DFT results

Formula  Space group  Functional  Theoretical direct–fundamental quasiparticle gap difference (G₀W₀, electron–hole interaction neglected) [eV]
In3GaO6  R-3  G0W0@r2SCAN  0.11
Cs4HfO4  P2_1/c  G0W0@r2SCAN  0.10